1. Sr3Ca3RhPd2 [P-62m], (10-10) surface: r²SCAN+rVV10 work function Φ 2.53 eV
2. HfVP (hafnium vanadium phosphide) [Pnma], (101)-oriented surface: DFT-r2SCAN γ_surf 2.37 J/m^2